Simulation summary

compound; symmetry; case; theory; result
Au3Ba6SbAs2; Immm, No. 71; -; PET-OMat-S (machine-learned potential); incompressibility 33 GPa
Ag6BaP2; P4/mmm, No. 123; neutral v_P center, 36-atom simulation cell; r²SCAN; DOS near E_F (about ±0.4 eV) 0.230 states/eV per atom